| crystal | symmetry | system | theory | remark | result |
|---|---|---|---|---|---|
| WVO4 | Cmmm | spins alternating (001) planes | HSE06 hybrid DFT | - | net spin moment 0.0 μB/atom |
| LuYGa2O6 | P4/mmm | - | SevenNet-0 (machine-learned potential) | - | lowest zone-center optical phonon frequency (negative if imaginary) -322.0 cm⁻¹ |
| WMoP3Bi | No. 8 | - | PET-MAD-S 1.6 (machine-learned potential) | without LO-TO splitting | highest optical phonon frequency at Γ 430 cm⁻¹ |
| BiGaSe2Te | No. 160 | - | PBE+D3(BJ) | - | lattice parameter a 4.047 Å; unit cell dimension c 28.13 Å; volumetric mass density 7.046 g/cc; ⟨dNN⟩ 2.797 Å |
| WAl4 | No. 87 | (100) in-plane biaxial strain of -2.4% | DFT (PBE) | doubtful: the cells may differ in a second way, such as a distortion that only some of them made, so their differences needn't come from the stated change | volume per atom 15 A^3/atom |
| CdBi2Te4 | - | sheet, on the lattice of MnBi2Te4 | HSE06 hybrid DFT | - | calculated minimum direct band gap 1.582 eV |
| ordered W0.75Mo0.25Se2 | No. 44 | (010) in-plane biaxial strain of -0.75% | PBE+D3(BJ) | doubtful | electron effective mass 0.46 mₑ |
| half-Heusler ZrCoBi | - | -1.5% uniaxial strain parallel to [001] | r2SCAN0 | - | calculated E_gap 2.1 eV |